compound, system, method, remark, result
freestanding (110)-oriented tetragonal ZrO2 (P42/nmc) thin film with a thickness of 6 cation layers, "indexed on a 3.6 × 3.6 × 5.2 Å cell, with 1 NH3 taken up on each face per 26 Å² cell", HSE06 on r²SCAN+rVV10 geometries, not checked against measurements; it may have no barrier to the lower form; sensitive to the arrangement of H; only metastable, "absolute value of the vacuum-level discontinuity across the film 0.06 eV; change in ionization potential relative to the bare film (from the bulk VBM, averaged over both surfaces) -1.43 eV"
a free-standing (110) film of 8 cation layers cut from monoclinic (P21/c) HfO2, with 3 H2O taken up on each face per 38 Å² cell, LDA on r²SCAN+rVV10 geometries, not checked against measurements; sensitive to the arrangement of H, absolute value of the vacuum-level discontinuity across the film 0.01 eV